DFT results

Calculations on a surface Hf atom (bonded to 4 O, and to 2 F of the adsorbate; 0.8 Å below the adsorbate-free surface's top heavy atom) beside reacted SiF4 (split into F3Si (on Hf and O) and F (on Hf)) on bare monoclinic HfO2(001) (coverage 0.95 per nm²) with r2SCAN ΔSCF on r2SCAN+rVV10 geometries (remark: its lab check passed, but had no case like this; the surface is metastable, as it has a lower form; other products may be lower; less sure for a transition metal in a compound) yield a Hf 4f7/2 relative binding energy (substrate line set to zero) of 0.31 eV, an initial-state component of the Hf 4f7/2 binding energy shift with respect to the substrate line of -0.02 eV and a Hf 4f7/2 final-state shift vs. the substrate line of 0.33 eV.
Calculations on a Hf atom (in Cl3Hf; bonded to 3 Cl, and to 3 O of the surface) of reacted HfCl4 (split into Cl3Hf (on Ga and O) and Cl (on Ga)) on bare β-Ga2O3 (010) surface (adsorption density 0.73 nm⁻²) with r2SCAN ΔSCF on r2SCAN+rVV10 geometries (remark: not checked against measurements; the surface is metastable, as it has a lower form; other products may be lower; less sure for a transition metal in a compound) yield a Hf 4f7/2 core-level shift with respect to Hf bound to 4 Cl atoms in gaseous HfCl4 of -2.00 eV, a Hf 4f7/2 initial-state shift vs. Hf bound to 4 Cl in HfCl4(g) of -0.93 eV and an electronic relaxation part of the hafnium 4f7/2 XPS shift, referenced to Hf attached to 4 Cl in HfCl4 vapour of -1.07 eV.
Calculations on a Hf atom (bonded to 4 F, and to 2 O of the surface) of intact adsorbed HfF4 on amorphous SiO2 slab with 2.1 –OSiMe3/nm² and 2.1 OH/nm² on its surface (adsorption density 0.69 nm⁻²) with r2SCAN ΔSCF on r2SCAN+rVV10 geometries (remark: not checked against measurements; one small patch, and a learned potential made the glass; the surface is metastable, as it has a lower form; less sure for a transition metal in a compound) yield a Hf 4f7/2 core-level shift with respect to Hf bound to 4 F atoms in gaseous HfF4 of -2.68 eV, a Hf 4f7/2 initial-state shift vs. Hf bound to 4 F in HfF4(g) of -1.46 eV and an electronic relaxation part of the hafnium 4f7/2 XPS shift, referenced to Hf attached to 4 F in HfF4 vapour of -1.22 eV.
Calculations on a Hf atom (in Cl3Hf; bonded to 3 Cl, and to 3 O of the surface) of reacted HfCl4 (split into Cl3Hf (on In and O) and Cl (on In)) on pristine bixbyite-type In2O3(111) (adsorption density 0.56 nm⁻²) with HSE06 ΔSCF on r2SCAN+rVV10 geometries (remark: not checked against measurements; other products may be lower; less sure for a transition metal in a compound) yield a Hf 4f7/2 core-level shift with respect to Hf bound to 4 Cl atoms in gaseous HfCl4 of -2.13 eV.